Crystal  Case  Functional  Result
bare Cu(100)  surface Cu atom (bonded to 8 Cu, and to N of the adsorbate; 0.3 Å above the adsorbate-free surface's top heavy atom) beside intact adsorbed SiMe3(NMe2), coverage 0.99 per nm²  r2SCAN on r2SCAN+rVV10 geometries  ground-state q_Bader(Cu) 0.16 e; Bader charge of Cu with the core hole (hole charge included) 0.64 e
cuprite copper(I) oxide  hydrogen-chlorine pair (H_{i}–Cl_{O}), charge state -2  DFT-r2SCAN  Bader charge on a single Cu atom at 2.9 Å from the defect centre, the higher of 2 distinct values there 0.58 e; Bader effective charge of an individual O atom at a distance of 3.2 Å from the defect center -1.10 e; 2-atom average of the Cu net atomic charge (Bader) at 4.2 Å from the defect center 0.59 e; 2-atom average of the Cu net atomic charge (Bader) at 4.4 Å from the defect center 0.18 e; 2-atom average of the Cu net atomic charge (Bader) at 4.5 Å from the defect center 0.58 e; Bader effective charge of an individual O atom at a distance of 4.9 Å from the defect center -1.10 e